Simulation summary

r2SCAN gives Tb₂ThNi₂ (C2/m) a mass density of 9.74 g/cm^3, an energy above the convex hull of competing phases of -4 meV/atom and a density of states at the Fermi energy of 0.77 per eV per atom. r2SCAN gives TiTaMoB₆ (P-6m2) a mass density of 8.20 g/cm^3, a cohesive energy (E_coh) of 6.85 eV per atom and a density of states at the Fermi energy of 0.371 per eV per atom. r2SCAN gives NdB3O6 (C2/c) a mass density of 4.46 g/cm^3 and an energy above the convex hull of competing phases of 11 meV/atom. r2SCAN+rVV10 gives RhGeTe (Pbca) a mass density of 8.55 g/cm^3, an energy above the convex hull of competing phases of -106 meV/atom and a cohesive energy (E_coh) of 4.67 eV per atom. r2SCAN predicts that Cs₃AlS₃ (C2/m) has a mass density of 3.51 g/cm^3, an energy above the convex hull of competing phases of -34 meV/atom and a cohesive energy (E_coh) of 3.57 eV per atom. r2SCAN gives Y2Ni2In (Cmmm) a mass density of 6.70 g/cm^3, an energy above the convex hull of competing phases of -37 meV/atom, a cohesive energy (E_coh) of 4.53 eV per atom and a density of states at the Fermi energy of 0.53 per eV per atom. r2SCAN predicts that Na₃AlO₃ (C2/m) has a mass density of 2.65 g/cm^3, an energy above the convex hull of competing phases of 32 meV/atom and a cohesive energy (E_coh) of 4.40 eV per atom. r2SCAN gives W₅Si₃ (I4/mcm) a mass density of 14.58 g/cm^3, an energy above the convex hull of competing phases of 20 meV/atom, a cohesive energy (E_coh) of 6.89 eV per atom and a density of states at the Fermi energy of 0.46 per eV per atom. In experiments on W5Si3 (I4/mcm), the density is 14.4 g/cm³ (298 K). r2SCAN+rVV10 predicts that Zr₂Te₂IBr (Pmn2₁) has a mass density of 5.78 g/cm^3, an energy above the convex hull of competing phases of 53 meV/atom, a cohesive energy (E_coh) of 4.47 eV per atom and a density of states at the Fermi energy of 0.41 per eV per atom. r2SCAN gives CsLuO₂ (P2₁/m) a mass density of 6.86 g/cm^3, an energy above the convex hull of competing phases of 33 meV/atom and a cohesive energy (E_coh) of 5.51 eV per atom. Measurements on CsLuO2 (phase not stated) find a density of 7.8 g/cm³. r2SCAN predicts that BaCo₂Ge₂ (I4/mmm) has a mass density of 6.59 g/cm^3, an energy above the convex hull of competing phases of 53 meV/atom, a cohesive energy (E_coh) of 4.18 eV per atom and a density of states at the Fermi energy of 0.29 per eV per atom. The DFT code (rVV10) gives ZIF(Mg) functionalized with CN at ligand site 2 and having N at sites 4 and 5 a mass density of 0.761 g/cm^3 and a largest cavity diameter of 9.95 Å.